Simulation summary

Formula; Symmetry; Case; Method; Remark; Result
monoclinic As2Se3; P21/c; Gd on As's site, on the 4e site with 3 Se neighbours at a mean 2.42 Å, with chemical potentials relative to the elements of 0 eV for Gd and 0 eV for As; r2SCAN+rVV10 with HSE06 band edges; "not converged with the cell's size; the guest's 4f shell is frozen; not checked against measurements"; "formation energy at the VBM for charge state +2 -4.66 eV; formation energy at the VBM for charge state +1 -4.12 eV; formation energy at the VBM for charge state 0 -3.98 eV; ΔHf (EF = E_VBM + Eg/2) -3.98 eV"
InGaZnO4:Ce (R3m, 11.1% substitution on the In site, [Ce] = 1.4×10²¹ cm⁻³); -; crystal with Ga and Zn in separate layers, periodic array of neutral dopants, at the undoped r2SCAN lattice, no spin-orbit coupling; TASK on r2SCAN geometries; "the same calculation in HSE06 missed its lab check; dopant states pin the Fermi level, so the carrier count is an estimate"; "optical effective mass along the c axis (undoped host, rigid bands, same electron concentration) 0.366 m0; optical effective mass normal to c of the undoped host at the same electron density in the rigid-band approximation 0.357 m0"
a Si vacancy near the interface of pseudomorphic Ge on Si(001); -; 3.4 Å into the Si from interface 1, at a site bonded to 4 Si; HSE06 hybrid DFT; one site in one model; "total spin magnetic moment (q = -2) 0.00 μB; minimum silicon–silicon separation across the vacancy in the -2 charge state 2.61 Å"
zinc-blende gallium(III) arsenide; -; Se substitutional on As adjacent to a Be substitutional on Ga, charge 0, C3v symmetry, local vibrational mode: the 2nd highest of 2; RPBE at r2SCAN's lattice; -; harmonic frequency calculated in the 64-atom host supercell with one k-point 398 cm⁻¹